Formula; Method; Adsorption energy of the last O atoms [eV]; Mean O adsorption energy [eV]
O/Ru(0001) after exposure to 8 L of O2 at 400 K; the mean of r2SCAN and BEEF-vdW; -2.26; -2.59